{"formula": "Y2Sc2Ga3N7", "sg": "No. 44", "xc": "PET-OMat-S (machine-learned potential)", "highest zone-centre vibration of the computed cell [cm⁻¹]": 635.6}
{"formula": "Cs2H4AsPO8", "sg": "No. 6", "xc": "r²SCAN", "highest zone-centre vibration of the computed cell [cm⁻¹]": 3087}
{"formula": "HfSnC2", "sg": "No. 115", "xc": "DFT-LDA", "highest zone-centre vibration of the computed cell [cm⁻¹]": 728.3}
{"formula": "BaSrZrPbO6", "sg": "No. 216", "xc": "MACE-MPA-0+D3(BJ) (machine-learned potential)", "highest zone-centre vibration of the computed cell [cm⁻¹]": 755.0}
{"formula": "Ga3Se2S", "case": "isolated sheet", "xc": "MACE-MPA-0 (machine-learned potential)", "highest zone-centre vibration of the computed cell [cm⁻¹]": 296.5}
{"formula": "Li2PtH4", "sg": "No. 139", "xc": "GGA-PBE", "highest zone-centre vibration of the computed cell [cm⁻¹]": 2078}
{"formula": "c-boron phosphide", "xc": "r²SCAN", "highest zone-centre vibration of the computed cell [cm⁻¹]": 818.6}
{"formula": "cesium silver indium chloride double perovskite", "sg": "No. 225", "xc": "MACE-MPA-0 (machine-learned potential)", "highest zone-centre vibration of the computed cell [cm⁻¹]": 266.1}
{"formula": "CsCdIBr2", "sg": "No. 123", "xc": "DFT-LDA", "highest zone-centre vibration of the computed cell [cm⁻¹]": 172.0}
{"formula": "chalcopyrite CuGaS2", "sg": "I-42d", "xc": "GGA-PBE", "highest zone-centre vibration of the computed cell [cm⁻¹]": 341.4}
{"formula": "Si2SnGe", "sg": "No. 157", "xc": "GFN1-xTB (tight binding)", "highest zone-centre vibration of the computed cell [cm⁻¹]": 423.4, "energy of mixing from SiGe and SiSn in the P-6m2 structure [meV/atom]": -133.8}
{"formula": "KLiBi2O6", "sg": "No. 155", "xc": "MACE-MPA-0+D3(BJ) (machine-learned potential)", "highest zone-centre vibration of the computed cell [cm⁻¹]": 673.8}